DFT results

amorphous InGaZnO4 of low density (5.53 g/cm³), Ga atom (neighbours O at 1.83, 1.84 and 1.86 Å; H at 1.66 Å; nearest metal In at 3.02 Å; 1.66 Å from the defect) at an O vacancy holding one H (charge 0; as H on metal; the missing O was bonded to 2 In, 1 Ga and 1 Zn; nearest metals Ga at 1.8 Å, In at 2.0 Å, In at 2.5 Å, Zn at 2.6 Å and In at 3.2 Å) | LAK on r2SCAN geometries (remark: a learned potential made the glass; this form is never the stable one in HSE06) | s-like net spin within the atom's PAW radius 0.010 electrons | on-site p spin magnetisation within the PAW radius 0.018 electrons | d spin density integrated over the atom's PAW sphere 0.004 electrons